Computed values

Task: estimate the ωB97X-D3(BJ) result for the product complex for the gas-phase ligand-exchange reaction Mo(CH2CHCH2)4 + BH3 → MoH(CH2CHCH2)3 + BH2CH2CHCH2 (spin multiplicity 1).
Answer: d(Mo–C) for the bond broken by the reaction 3.65 Å, Mayer bond order of the Mo–C bond broken in the reaction 0.00, d(B–H) for the bond broken by the reaction 1.32 Å, Mayer bond order of the B–H bond broken in the reaction 0.52, d(Mo–H) for the bond formed by the reaction 1.82 Å and Mayer bond order for the molybdenum–hydrogen bond established in the course of the reaction 0.40